Computed values

r²SCAN+rVV10 run on cation-deficient wurtzite GaN with 4.17% of cation sites vacant to compensate Zr on 12.5% of cation sites, stress-free, one Ga40Zr6N48 SQS, most favourable unconstrained ferroelectric reversal path identified in a cell of 48 f.u. (remark: not checked against measurements) finished: polarization switching barrier = 86.9 meV per formula unit
HSE06 hybrid DFT run on B20 RuSi, Si-site As (AsSi), chemical potentials referenced to the elemental phases (remark: an unsure finite-size correction; not checked against measurements) finished: ΔH_f (E_F = E_VBM + E_g/2) = 1.35 eV, equilibrium charge state for a mid-gap Fermi level = 1 e, charge-state +1 formation energy (E_F at the VB maximum) = 0.98 eV, charge-state 0 formation energy (E_F at the VB maximum) = 1.48 eV